Calculated properties

G0W0@ωB97X-D3(BJ)//ωB97X-D3(BJ) run on gaseous Co(MeCp), name: (methylcyclopentadienyl)cobalt (remark: not checked against measurements) finished: EB of occupied level 7 (numbered from the HOMO, degenerate levels grouped) = 8.7 eV, EB of occupied level 8 (numbered from the HOMO, degenerate levels grouped) = 9.9 eV, EB of occupied level 9 (numbered from the HOMO, degenerate levels grouped) = 12.0 eV, EB of occupied level 10 (numbered from the HOMO, degenerate levels grouped) = 12.3 eV, EB of occupied level 11 (numbered from the HOMO, degenerate levels grouped) = 12.5 eV, EB of occupied level 12 (numbered from the HOMO, degenerate levels grouped) = 13.1 eV
r²SCAN+rVV10//rev-vdW-DF2 run on NH3* + O* -> NH2* + OH* on Al/Ru-terminated RuAl (110) (remark: the same calculation in rev-vdW-DF2 missed its lab check; the barrier may be too low, as DFT didn't follow the whole path; the slab's lower magnetic state isn't used) finished: activation energy relative to the separately adsorbed reactants = 1.22 eV
G0W0@ωB97X-D3(BJ)//ωB97X-D3(BJ) run on gaseous Si(CH2SiMe3)F3, name: trifluoro(trimethylsilylmethyl)silane finished: EB of occupied level 1 (numbered from the HOMO, degenerate levels grouped) = 11.2 eV, EB of occupied level 2 (numbered from the HOMO, degenerate levels grouped) = 11.4 eV, EB of occupied level 3 (numbered from the HOMO, degenerate levels grouped) = 13.2 eV, EB of occupied level 4 (numbered from the HOMO, degenerate levels grouped) = 13.9 eV, EB of occupied level 5 (numbered from the HOMO, degenerate levels grouped) = 14.2 eV, EB of occupied level 6 (numbered from the HOMO, degenerate levels grouped) = 14.5 eV
PBEsol + Landauer transport run on Ru at the Σ = 5 (310)[001] symmetric tilt grain boundary in bcc W, substitutional at W site, 3.15 solute atoms/nm² (remark: the same calculation in r2SCAN missed its lab check on pure metals' clean boundaries; may not be converged) finished: increase in resistance-area product over the clean boundary = 0.030 fΩ m², specific resistance = 1.06 fΩ m², average probability of electron reflection = 50.3 %, Landauer conductance per unit area = 0.4731 ×10¹⁵ S/m²
r²SCAN+rVV10 run on perovskite BaTiO3 with 1 Nb for Ti and 1 N for O in 8 formula units, lowest arrangement found, stress-free, space group Cm (remark: not checked against measurements) finished: average Ba bond length = 2.841 Å, shortest bond distance involving barium = 2.755 Å, Ba effective coordination number = 11.8, maximum Ba displacement from the ideal position = 0.14 Å, average Ti bond length = 1.948 Å, shortest bond distance involving titanium = 1.842 Å
DFT-HSE06 run on silicon monovacancy near the interface of Si4O5N2 with the (001) face of silicon, 3.3 Å into Si from interface 2, 4-fold Si-coordinated site (remark: one site in one model; the carrier is trapped on other atoms nearby; its rebonding leaves an atom further out short of a bond; a broken-symmetry spin state; this method missed its lab check) finished: isotropic HFCC (29Si) of the atom with the largest spin population, charge state -1 = -531.1 MHz
r²SCAN on r²SCAN+rVV10 geometries run on ZnO(0001) (wurtzite, hydroxylated, 5.6 bridging OH/nm²), surface O atom (bonded to H and 2 Zn; accepting an H bond from O; 0.1 Å above the adsorbate-free surface's top heavy atom; one of 2 alike) beside intact adsorbed HfCp(NMe2)3, adsorbed at an areal density of 0.92/nm² (remark: the slab has an unscreened polarization field; partly dissociated, with a bond stretched by over 18%; a bond of the surface opens) finished: net Bader charge of the oxygen atom in the ground state = -1.29 e
DFT-HSE06 run on ZrPbO3 in #55, sodium interstitial defect (Na_i) (remark: a lower state may be missing; the carriers may be the host's own; a further charge may be stable; this method missed its lab check) finished: single stable charge state of the dopant = 1 e
rev-vdW-DF2 with HSE06 band edges run on MgAl2O4 spinel in Fd-3m, S on O's site, with the pure elements as reservoirs (remark: not checked against measurements) finished: E_form (EF at midgap) = 5.39 eV, ground-state defect charge for EF − EV = Eg/2 = 0.00 e
DLPNO-CCSD(T)/CBS//B3LYP-D4 plus ωB97M-V/SMD solvation run on the aqueous cleavage of the Si-Si bond of SiF3-SiH2SiH3 (a cluster model of silicon) by HF, 3 further explicit waters, etchant at 1 mol/L, associative path (remark: this method missed its lab check; the change with temperature is unreliable; B3LYP-D4 and ωB97M-V disagree, so the saddle may be misplaced) finished: common logarithm of the transition-state theory (TST) rate per bond per second in 1 molar etchant at 80 °C = -3.1
DFT-HSE06 run on interstitial O in amorphous Ga2O3 (remark: a learned potential made the glass; not checked against measurements; it may sooner change its charge at most sites; a lower hop is often missed) finished: standard deviation over sites of the lowest single-hop barrier (charge 0, the O-O bond passes to another pair of O) = 0.24 eV
r²SCAN (VASP) run on Ag in #225, Bi replacing Ag at the coherent twin interface with (111) twin plane finished: relaxation volume far from the fault = 7.6 Å³